DFT results

## Ga5Al3AsSb7 (space group Pmm2), neutral Ga vacancy (site 2 of 3), 32-atom cell, from the pure elements
PET-MAD-S 1.6 (machine-learned potential) results
formation energy: 2.47 eV

## MnNaSi2O6 (space group C2/c), neutral O monovacancy (VO) (site 1 of 3), 40-atom cell, chemical potentials of the pure elements
HSE results
formation energy: 5.19 eV

## PtIrScMg (space group P4mm), neutral Mg monovacancy (VMg), 32-atom cell, chemical potentials of the pure elements
HSE results
remark: doubtful: it includes the strain energy of another functional's geometry
formation energy: 3.09 eV

## AlIn4ScN6 (space group C2), neutral N monovacancy (VN) (next to 3 In and 1 Sc), 36-atom cell, chemical potentials of the pure elements
r2SCAN+D3(BJ) results
remark: doubtful: it includes the strain energy of another functional's geometry
formation energy: 2.27 eV

## AlAuCaSr (space group Amm2), neutral Al-on-Sr antisite (AlSr), 24-atom cell, chemical potentials of the pure elements
r²SCAN results
formation energy: 0.70 eV

## Mn8Si (space group I4/mmm), neutral Mn monovacancy (VMn) (next to 10 Mn and 2 Si), 27-atom host supercell, Mn-rich regime
MACE-MPA-0 (machine-learned potential) results
formation energy: 1.90 eV

## Sc3Y5As8 (space group R-3m), neutral Sc-on-Y antisite (ScY) (site 2 of 3), 32-atom cell, chemical potentials of the pure elements
HSE results
remark: doubtful: it includes the strain energy of another functional's geometry
formation energy: 0.40 eV

## ordered Ba0.5Sr2.5Mg2 (space group P4/mmm), neutral Sr self-interstitial (Sr_i), 40-atom cell, chemical potentials of the pure elements
r²SCAN results
formation energy: 1.58 eV

## MnCuNaSe2 (space group Cm), neutral Se-on-Cu antisite (SeCu), 30-atom cell, chemical potentials of the pure elements
r²SCAN results
remark: doubtful: it includes the strain energy of another functional's geometry
formation energy: 2.16 eV

## CrTe2I (space group C2/m), neutral I-on-Te antisite (ITe) (next to 1 Cr and 2 Te), 24-atom cell, chemical potentials of the pure elements
PET-OMat-S+D3(BJ) (machine-learned potential) results
formation energy: 0.03 eV

## WPt14Pd (space group P4/mmm), neutral Pt vacancy (site 4 of 5), 32-atom cell, from the pure elements
HSE results
remark: doubtful: it includes the strain energy of another functional's geometry
formation energy: 1.16 eV

## GaZnAuTi (space group Pmmm), neutral Au monovacancy (VAu), 32-atom cell, chemical potentials of the pure elements
PET-OMAD-S (machine-learned potential) results
formation energy: 1.57 eV

## ordered Mg0.5Zn0.5La (space group Fm-3m), neutral Mg monovacancy (VMg), 32-atom cell, chemical potentials of the pure elements
GGA-PBEsol results
formation energy: 0.63 eV

## FePt6Cu (space group Fm-3m), neutral Fe-on-Cu antisite, 32-atom cell, from the pure elements
LDA results
remark: not the ground state; doubtful: it includes the strain energy of another functional's geometry
formation energy: -0.33 eV

## H3CuZnO3Cl (space group P21/m), neutral O monovacancy (VO) (site 1 of 2), 36-atom cell, chemical potentials of the pure elements
r2SCAN+D3(BJ) results
formation energy: 3.21 eV

## SnAg2SrS3Se (space group P1), neutral S self-interstitial (S_i), 32-atom cell, chemical potentials of the pure elements
r²SCAN results
formation energy: 0.96 eV